r2SCAN+rVV10 run on tetragonal Ba2YO3F (P4/nmm) finished: calculated widest gap near the Fermi level = 3.799 eV, calculated gap between filled and empty levels = 3.799 eV
r²SCAN run on orthorhombic iron dititanate (Cmcm), fluorine incorporated on the oxygen sublattice (F_O) (next to 1 Fe and 3 Ti), 1 in 30 finished: net spin moment of the cell = 25 μB, largest spin moment on one atom = 3.542 μB
OFR2 run on Cu3AsS4 (P-43m), In substituting for Cu, 1 in 12 (remark: doubtful: it includes the strain energy of another functional's geometry) finished: substitution energy = -0.18 eV
optB88-vdW run on orthorhombic SrZn(001) slab (Pnma), 9.3 Å film finished: density of states within about 0.2 eV of the Fermi level = 0.899 states/eV per atom
GGA-PBEsol run on Hf5Ti2C7 (P-1), B substituting for C (site 2 of 4), 1 in 14 finished: substitution energy = 1.25 eV
r²SCAN run on trigonal Zr3PtCu2Al3 (P31m), neutral zirconium vacancy (V_Zr), 27-atom cell, from the pure elements finished: formation energy = 3.93 eV
DFT-LDA run on Zr4S2Se5Te (P3m1) finished: density of states within about 0.4 eV of the Fermi level = 0.251 states/eV per atom
PBEsol+D3(BJ) run on monoclinic ordered Cd0.4Zn0.6S(100) slab (C2), 13.2 Å film finished: electron affinity = 4.53 eV